Ba2FeGe2O7 (P-421m): theory against experiment

Lattice constant a. Calculations give 8.586 Å with PBE+U and 8.51 Å with r2SCAN meta-GGA. Experiment gives 8.475 Å (melilite type, X-ray diffraction).

Lattice constant c. Calculations give 5.482 Å with r2SCAN meta-GGA and 5.566 Å with PBE+U. In the lab it is 5.496 Å (melilite type, X-ray diffraction).